rev-vdW-DF2 gives dicobalt hexacarbonyl tert-butylacetylene adsorbed on bare RuAl(110) (coverage 1.00 per nm², reacted: split into Co2C10H9O4 (on Al and Ru), 2 × CO (on Ru) and H (on Ru), 1 C-H and 2 Co-C bonds opened) (remark: the same calculation in r2SCAN+rVV10 missed its lab check; other products may be lower) a reactive adsorption energy from the gas (negative if exothermic) of -7.25 eV. B3LYP-D4/C-PCM predicts that the second transition state in the aqueous cleavage of the Ge-S bond of Ge(OH)3-SGeH3 (a cluster model of sulfur-passivated germanium) by H3PO4 (3 further explicit waters, etchant at 1 mol/L, associative path; at this point: Ge-S breaks and H transfer) has a Ge-S distance (bond to the leaving group) of 3.205 Å and a magnitude of the imaginary frequency of 68 cm-1. r2SCAN-D4/SMD//B3LYP-D4 gives hydrolysis of the Si–N bond in the silicon nitride cluster model Si(NH2)3-NHSiH3 by water in aqueous solution (3 further explicit waters, in pure water, associative path) (remark: this method missed its lab check; the change with temperature is unreliable; ωB97M-V's Si-N barriers are far below those from measured etch rates) a log10 of the Eyring rate per bond in s⁻¹ (80 °C, in pure water) of 2.0 and a log10 of the Eyring rate per bond in s⁻¹ (160 °C, in pure water) of 2.5. binary-encounter-Bethe (BEB) theory on Hartree-Fock orbitals with an ωB97M-V threshold predicts that gaseous Mo(PF3)3 (name: tris(trifluorophosphine)molybdenum) (remark: not checked against measurements; Hartree-Fock's electronic state may differ from DFT's) has a total electron-impact ionization cross section at 70 eV of 19.4 Å², a total electron-impact ionization cross section at 100 eV of 20.3 Å², a total electron-impact ionization cross section at 200 eV of 18.1 Å², a total electron-impact ionization cross section at 500 eV of 11.8 Å² and a total electron-impact ionization cross section at 1000 eV of 7.43 Å². rev-vdW-DF2 gives Mo(111) with adsorbed CH2C(O)CHC(CH2)O a net Bader charge on the adsorbate of -1.82 e, a work function change on adsorption (one adsorbate per 1.2 nm²) of -0.04 eV and a highest harmonic wavenumber of the adsorbate of 2991 cm-1. optB88-vdW//r2SCAN+rVV10 gives the reaction O-H* + RuO4 → O* and (RuO4·H)* on disordered RuO2/Ru(0001) with 3.8 OH nm⁻², a stand-in for ruthenium's native oxide (1.57 nm² cell) (remark: r2SCAN+rVV10 missed its lab check on barriers; its electronic state is in doubt; one patch of a glass that a learned potential made; other bonds change too) a transition-state energy (relative to the separated reactants) of -0.89 eV. HSE06 + a hydrogenic model with r2SCAN's band mass gives F(O) in wurtzite zinc oxide (#186) (remark: the host's gap may be too narrow; this method missed its lab check) a transition level above valence band (+1/0) of 2.51 eV and a transition level below conduction band (+1/0) of 0.03 eV. DFT-PBEsol gives a single Mo adatom on W(110) with In in a quarter of its top layer (remark: the same calculation in r2SCAN+rVV10 missed its lab check on metal adatoms; the added element's arrangement is assumed) an adsorption energy from the free atom (negative if bound) of -5.863 eV. r2SCAN+rVV10 predicts that a full inhibitor layer of pivalic acid (bound by tBuCOOH → C5H9O2* + ½ H2) on bare copper(111) (1.48 nm² cell, 3.4 molecules per nm²) has a diameter of the widest opening once the most weakly held molecule is removed of 3.7 Å, a fraction of the surface covered by the molecules' van der Waals spheres of 0.88, a diameter of the widest opening of 1.9 Å and a mean height of the molecules' top atoms above the surface of 5.7 Å. rev-vdW-DF2 gives SiCH3 adsorbed on δ-Ni2Si(100) (b < a < c setting) with Ni termination (remark: this method missed its lab check) a formation energy (against CH4(g), SiH4(g) and H2(g)) of -0.78 eV. r2SCAN-D4/SMD//B3LYP-D4 predicts that HF attack on Ge(GeH3)3–OH (molecular model of germanium) in water with cleavage of the Ge–O bond (3 further explicit waters, etchant at 1 mol/L, direct path with no adduct) (remark: this method missed its lab check) has a Gibbs energy of the reactant complex relative to the separated reactants (25 °C) of 9.9 kJ/mol, a Gibbs energy of the transition state relative to the separated reactants (Ge-F forms, Ge-O breaks and 4 H transfers, 25 °C) of 65.4 kJ/mol and a Gibbs energy of the product complex relative to the separated reactants (25 °C) of 12.6 kJ/mol. r2SCAN ΔSCF on r2SCAN+rVV10 geometries predicts that a C atom (in C6H18MoN3; bonded to 3 H and N; one of 6 alike) of reacted Mo(NMe2)4 (split into C6H18MoN3 (on O) and C2H6N (on Si)) on dried amorphous SiO2 substrate with exposed, strained silicon sites and 1.4 × 10¹⁴ free OH groups per cm² (coverage 0.69 per nm²) (remark: not checked against measurements; one small patch, and a learned potential made the glass; the surface is metastable, as it has a lower form; other products may be lower) has a core-level C 1s binding-energy shift (relative to C bonded to 3 H and N in gaseous Mo(NMe2)4) of -0.07 eV, an initial-state part of the C 1s shift (relative to C bonded to 3 H and N in gaseous Mo(NMe2)4) of 0.54 eV and a final-state (screening) part of the C 1s shift (relative to C bonded to 3 H and N in gaseous Mo(NMe2)4) of -0.61 eV. B2GP-PLYP-D3(BJ)//ωB97X-D3(BJ) gives the gas-phase dissociative ionization e⁻ + SiH(NMe2)2 → Si(NMe2)2 + H⁺ + 2 e⁻ (remark: not checked against measurements) a thermochemical threshold energy at 0 K of 15.41 eV. transition-state theory on r2SCAN+rVV10 predicts that HfCl4 adsorbed on a full inhibitor layer of butylphosphonic acid (bound by BuPO3H2 → PC4H10O3* + H*; 3.8 per nm²), less one molecule per cell, on bare C54-TiSi2(001) (1.57 nm² cell, gas at 10 Pa) (remark: not checked against measurements; the slab has a lower form; with estimated vibrations) has a log10 of the equilibrium fractional coverage by the intact molecule, ignoring reactions (250 °C) of 0.0. r2SCAN+rVV10//rev-vdW-DF2 predicts that the reaction Ta((CH3)3CNH)(NH2)* → Ta((CH3)3CNH2)(NH)* on N-terminated ε-TaN(10-11) (remark: this method puts whole depositions too far uphill) has a reaction energy (each species adsorbed separately) of 0.35 eV. r2SCAN+rVV10 predicts that the reaction Hf(NMe2)4 → C8H23HfN4* + H* (by C-H scission, on the surface's metal atoms; Hf(NMe2)4 = tetrakis(dimethylamido)hafnium) on Ru(0001) with a (2×2) overlayer of 0.25 ML O in hcp hollow sites (1.01 nm² cell) (remark: crowded by its periodic images) has a Bader charge of the reacting Ru atom at the transition state of 0.03 e, a Bader charge of the reacting C atom at the transition state of 0.70 e and a Bader charge of the reacting H atom at the transition state of -0.22 e.